Crystal & Symmetry & System & Theory & Remark & Result \\
\hline
AlB2-type MgB2 & - & valence-band holes & r2SCAN + SOC & The undoped crystal's own electrons and holes change the coefficient by 10 μV/K or more up to 10²¹ per cm³ at 300 K, up to 10²¹ at 600 K and up to 10²¹ at 900 K, and the second set's often at heavier doping and lower temperature too. Those values hang on the overlap, and on giving electrons and holes the same relaxation time. r2SCAN can close a real gap. HSE06 gives these bands no gap & 300 K Seebeck coefficient when doped to 1e+18 carriers per cubic centimeter 3 μV K⁻¹; 300 K Seebeck coefficient when doped to 1e+19 carriers per cubic centimeter 3 μV K⁻¹; 300 K Seebeck coefficient when doped to 1e+20 carriers per cubic centimeter 3 μV K⁻¹; 300 K Seebeck coefficient when doped to 1e+21 carriers per cubic centimeter 2 μV K⁻¹ \\
Gd2MoO3(SeO3)3 & P-1 & at 600 K & r2SCAN meta-GGA & - & phonon frequency below which 50% of the heat is carried 42 1/cm; phonon frequency below which 90% of the heat is carried 112 1/cm \\